Simulation summary

r2SCAN on HSE06 geometries run on bixbyite In2O3, Mg-for-In substitution paired with a F interstitial, charge -1, spin 1/2, on the In site with 6 O at a mean 2.18 Å, about C1 symmetry, nucleus: In with 5 O at 2.12 to 2.20 Å and 1 F at 2.13 Å, 3.11 Å from the atom with the most spin (remark: a lower, rearranged state exists) finished: quadrupole coupling eQVzz/h of ¹¹⁵In = 220 MHz, net spin on the atom (in its Voronoi cell) = -0.002 electrons